acid ionization of [TeO(OH)2(H2O)2] to [TeO2(OH)(H2O)]⁻ and H⁺ with loss of H2O in aqueous solution / ωB97M-V/SMD//B3LYP-D4 with 12 explicit outer waters (remark: this method missed its lab check; the method's mean absolute error on like measurements is 1.6 log units) / pKa at 25 °C: 6.0 / standard Gibbs energy of reaction at 25 °C: 34.4 kJ/mol
formation of neutral [Al(SO4)(OH)(H2O)4] and H⁺ from the [Al(SO4)(H2O)5]⁺ cation in water, ligand, in any protonation state: sulfate / LC-ωPBE-D3(BJ)/SMD//B3LYP-D4 with no outer waters and a literature proton hydration energy (remark: the same calculation in ωB97M-V/SMD missed its lab check; the method's mean absolute error on like measurements is 4.1 log units) / pKa at 25 °C: 2.7
dissociation C5H2F6O2 ⇌ C5HF6O2⁻ + H⁺ in water, ligand, in any protonation state: hexafluoroacetylacetonate / ωB97M-V/SMD//B3LYP-D4 with no outer waters and a literature proton hydration energy (remark: this method missed its lab check; the method's mean absolute error on like measurements is 3.0 log units) / pKa at 25 °C: -0.6 / standard Gibbs energy of reaction at 25 °C: -3.6 kJ/mol
reaction [ScF(H2O)5]²⁺ ⇌ [ScF(OH)(H2O)4]⁺ + H⁺ in aqueous solution / LC-ωPBE-D3(BJ)/SMD//B3LYP-D4 with no outer waters and a literature proton hydration energy (remark: the same calculation in ωB97M-V/SMD missed its lab check; the method's mean absolute error on like measurements is 4.1 log units) / pKa at 25 °C: 4.0
formation of neutral [CrCl2(OH)(H2O)3] and H⁺ from the [CrCl2(H2O)4]⁺ cation in water / PBE0-D3(BJ)/SMD//B3LYP-D4 with 12 explicit outer waters (remark: the same calculation in ωB97M-V/SMD missed its lab check; the method's mean absolute error on like measurements is 2.2 log units) / pKa at 25 °C: 4.9
loss of H⁺ from the neutral complex [MnO3(OH)] to give [MnO4]⁻ in water / ωB97M-V/C-PCM//B3LYP-D4 with no outer waters and a literature proton hydration energy (remark: the same calculation in ωB97M-V/SMD missed its lab check) / pKa at 25 °C: -8.0
aqueous equilibrium [NbO(O2)2(H2O)2]⁻ ⇌ [NbO(O2)2(OH)]²⁻ + H2O + H⁺, ligand, in any protonation state: peroxide / PBE0-D3(BJ)/SMD//B3LYP-D4 with 12 explicit outer waters (remark: the same calculation in ωB97M-V/SMD missed its lab check; the method's mean absolute error on like measurements is 2.2 log units) / pKa at 25 °C: 3.2
dissociation C4H6O5 ⇌ C4H5O5⁻ + H⁺ in water, ligand, in any protonation state: L-malate / LC-ωPBE-D3(BJ)/SMD//B3LYP-D4 with no outer waters and a literature proton hydration energy (remark: the same calculation in ωB97M-V/SMD missed its lab check; the method's mean absolute error on like measurements is 3.8 log units) / pKa at 25 °C: 2.6
solution-phase equilibrium [Si(C6H4O2)(OH)3]⁻ ⇄ [SiO(C6H4O2)(OH)2]²⁻ + H⁺ (solvent: water), ligand, in any protonation state: catecholate / r²SCAN-D4/SMD//B3LYP-D4 with 12 explicit outer waters (remark: the same calculation in ωB97M-V/SMD missed its lab check; the method's mean absolute error on like measurements is 2.6 log units) / pKa at 25 °C: 9.2
the aqueous equilibrium [YCl(H2O)7]²⁺ ⇌ [YCl(OH)(H2O)6]⁺ + H⁺ / ωB97M-V/C-PCM//B3LYP-D4 with no outer waters and a literature proton hydration energy (remark: the same calculation in ωB97M-V/SMD missed its lab check) / pKa at 25 °C: 3.3
solution-phase equilibrium [Ni(C2H5O7P2)(H2O)4]⁻ ⇄ [Ni(C2H4O7P2)(H2O)4]²⁻ + H⁺ (solvent: water), ligand, in any protonation state: 1-hydroxyethane-1,1-diphosphonate / r²SCAN-D4/SMD//B3LYP-D4 with no outer waters and a literature proton hydration energy (remark: the same calculation in ωB97M-V/SMD missed its lab check; the method's mean absolute error on like measurements is 4.0 log units) / pKa at 25 °C: 9.6
deprotonation of C5H10NO4⁺ to C5H9NO4 and H⁺ in aqueous solution, ligand, in any protonation state: L-glutamate / ωB97M-V/SMD//B3LYP-D4 with no outer waters and a literature proton hydration energy (remark: this method missed its lab check; the method's mean absolute error on like measurements is 3.0 log units) / pKa at 25 °C: 0.5 / standard Gibbs energy of reaction at 25 °C: 3.1 kJ/mol
loss of H⁺ from the neutral complex [HfF(OH)3(H2O)2] to give [HfF(OH)4(H2O)]⁻ in water / r²SCAN-D4/SMD//B3LYP-D4 with no outer waters and a literature proton hydration energy (remark: the same calculation in ωB97M-V/SMD missed its lab check; the method's mean absolute error on like measurements is 4.0 log units) / pKa at 25 °C: 8.6
formation of neutral [Co(C4H4O6)(H2O)3] plus H2O and H⁺ from the [Co(C4H5O6)(H2O)4]⁺ cation in water, ligand, in any protonation state: L-tartrate / ωB97M-V/C-PCM//B3LYP-D4 with no outer waters and a literature proton hydration energy (remark: the same calculation in ωB97M-V/SMD missed its lab check) / pKa at 25 °C: -3.0
formation of neutral [Fe(C3H2O4)(OH)(H2O)3] and H⁺ from the [Fe(C3H2O4)(H2O)4]⁺ cation in water, ligand, in any protonation state: malonate / ωB97M-V/C-PCM//B3LYP-D4 with no outer waters and a literature proton hydration energy (remark: the same calculation in ωB97M-V/SMD missed its lab check) / pKa at 25 °C: -2.7
reaction [Cd(NH2OH)(H2O)5]²⁺ ⇌ [Cd(NH2OH)(OH)(H2O)4]⁺ + H⁺ in aqueous solution, ligand, in any protonation state: hydroxylamine / PBE0-D3(BJ)/SMD//B3LYP-D4 with 12 explicit outer waters (remark: the same calculation in ωB97M-V/SMD missed its lab check; the method's mean absolute error on like measurements is 2.2 log units) / pKa at 25 °C: 6.8
the aqueous equilibrium [MoO2(C4H4O6)(OH)(H2O)]⁻ ⇌ [MoO2(C4H3O6)(OH)(H2O)]²⁻ + H⁺, ligand, in any protonation state: L-tartrate / ωB97M-V/C-PCM//B3LYP-D4 with no outer waters and a literature proton hydration energy (remark: the same calculation in ωB97M-V/SMD missed its lab check) / pKa at 25 °C: 3.6
[Ge(OH)4](aq) + H2O ⇌ [Ge(OH)5]⁻(aq) + H⁺(aq) / ωB97M-V/SMD//B3LYP-D4 with no outer waters and a literature proton hydration energy (remark: this method missed its lab check; the method's mean absolute error on like measurements is 4.1 log units) / pKa at 25 °C: 10.1 / standard Gibbs energy of reaction at 25 °C: 57.8 kJ/mol
formation of neutral [YCl2(OH)(H2O)4] plus H2O and H⁺ from the [YCl2(H2O)6]⁺ cation in water / r²SCAN-D4/SMD//B3LYP-D4 with no outer waters and a literature proton hydration energy (remark: the same calculation in ωB97M-V/SMD missed its lab check; the method's mean absolute error on like measurements is 4.0 log units) / pKa at 25 °C: 9.3
the aqueous equilibrium [CdF2(H2O)4] ⇌ [CdF2(OH)(H2O)]⁻ + 2 H2O + H⁺ / r²SCAN-D4/SMD//B3LYP-D4 with no outer waters and a literature proton hydration energy (remark: the same calculation in ωB97M-V/SMD missed its lab check; the method's mean absolute error on like measurements is 4.0 log units) / pKa at 25 °C: 12.0
dissociation of [Ru(C2HO4)(H2O)5]²⁺ into [Ru(C2O4)(H2O)4]⁺, H2O and H⁺ in water, ligand, in any protonation state: oxalate / PBE0-D3(BJ)/SMD//B3LYP-D4 with 12 explicit outer waters (remark: the same calculation in ωB97M-V/SMD missed its lab check; the method's mean absolute error on like measurements is 2.2 log units; a structure keeps a stray imaginary mode) / pKa at 25 °C: -4.5
loss of H⁺ from the neutral complex [Co(C3H2O4)(H2O)4] to give [Co(C3H2O4)(OH)(H2O)3]⁻ in water, ligand, in any protonation state: malonate / LC-ωPBE-D3(BJ)/SMD//B3LYP-D4 with no outer waters and a literature proton hydration energy (remark: the same calculation in ωB97M-V/SMD missed its lab check; the method's mean absolute error on like measurements is 4.1 log units) / pKa at 25 °C: 14.2
the aqueous equilibrium [Zn(C2HO4)(H2O)4]⁺ ⇌ [Zn(C2O4)(H2O)4] + H⁺, ligand, in any protonation state: oxalate / ωB97M-V/SMD//B3LYP-D4 with 12 explicit outer waters plus a DLPNO-CCSD(T) correction found without them (remark: the same calculation in ωB97M-V/SMD missed its lab check; the method's mean absolute error on like measurements is 1.9 log units) / pKa at 25 °C: 0.1
the aqueous equilibrium [Ca(NH3)(H2O)7]²⁺ ⇌ [Ca(NH3)(OH)(H2O)4]⁺ + 2 H2O + H⁺ / ωB97M-V/C-PCM//B3LYP-D4 with no outer waters and a literature proton hydration energy (remark: the same calculation in ωB97M-V/SMD missed its lab check) / pKa at 25 °C: 14.3
reaction [Sn(C3H4N2)(H2O)3]²⁺ ⇌ [Sn(C3H4N2)(OH)(H2O)2]⁺ + H⁺ in aqueous solution, ligand, in any protonation state: pyrazole / PBE0-D3(BJ)/SMD//B3LYP-D4 with no outer waters and a literature proton hydration energy (remark: the same calculation in ωB97M-V/SMD missed its lab check; the method's mean absolute error on like measurements is 4.1 log units) / pKa at 25 °C: 0.4
loss of H⁺ from the neutral complex [Ti(C2H4NO2)(OH)3(H2O)] to give [TiO(C2H4NO2)(OH)2(H2O)]⁻ in water, ligand, in any protonation state: glycinate / PBE0-D3(BJ)/SMD//B3LYP-D4 with 12 explicit outer waters (remark: the same calculation in ωB97M-V/SMD missed its lab check; the method's mean absolute error on like measurements is 2.2 log units) / pKa at 25 °C: 7.0
[Ge(C4H4O6)(OH)2(H2O)](aq) + H2O ⇌ [Ge(C4H4O6)(OH)3(H2O)]⁻(aq) + H⁺(aq), ligand, in any protonation state: L-tartrate / ωB97M-V/SMD//B3LYP-D4 with 12 explicit outer waters plus a DLPNO-CCSD(T) correction found without them (remark: the same calculation in ωB97M-V/SMD missed its lab check; the method's mean absolute error on like measurements is 1.9 log units) / pKa at 25 °C: 3.5
the aqueous equilibrium [MnCl3(H2O)2]⁻ ⇌ [MnCl3(OH)]²⁻ + H2O + H⁺ / PBE0-D3(BJ)/SMD//B3LYP-D4 with no outer waters and a literature proton hydration energy (remark: the same calculation in ωB97M-V/SMD missed its lab check; the method's mean absolute error on like measurements is 4.1 log units) / pKa at 25 °C: 12.7
loss of H⁺ from the neutral complex [SeO(OH)2] to give [SeO2(OH)]⁻ in water / PBE0-D3(BJ)/SMD//B3LYP-D4 with 12 explicit outer waters (remark: the same calculation in ωB97M-V/SMD missed its lab check; the method's mean absolute error on like measurements is 2.2 log units) / pKa at 25 °C: 2.4
formation of neutral [Fe(OH)3(H2O)3] and H⁺ from the [Fe(OH)2(H2O)4]⁺ cation in water / PBE0-D3(BJ)/SMD//B3LYP-D4 with 12 explicit outer waters (remark: the same calculation in ωB97M-V/SMD missed its lab check; the method's mean absolute error on like measurements is 2.2 log units) / pKa at 25 °C: 5.9
formation of [Ge(OH)6]²⁻ and H⁺ from [Ge(OH)5]⁻ and H2O in water / r²SCAN-D4/SMD//B3LYP-D4 with 12 explicit outer waters (remark: the same calculation in ωB97M-V/SMD missed its lab check; the method's mean absolute error on like measurements is 2.6 log units) / pKa at 25 °C: 8.9
the aqueous equilibrium [Cd(NO3)(H2O)5]⁺ ⇌ [Cd(NO3)(OH)(H2O)4] + H⁺, ligand, in any protonation state: nitrate / DLPNO-CCSD(T)/CBS//B3LYP-D4 plus ωB97M-V/SMD solvation with no outer waters and a literature proton hydration energy (remark: the same calculation in ωB97M-V/SMD missed its lab check; the method's mean absolute error on like measurements is 4.4 log units) / pKa at 25 °C: 14.3